Simulation summary

Q: What does DFT-PBE give for ordered RuCl₀.₅Br₂.₅ (Amm2) (uniaxially strained by -0.5% along [100])?
A: The average DOS within approximately ±0.2 eV of the Fermi level is 0.718 states/eV per atom.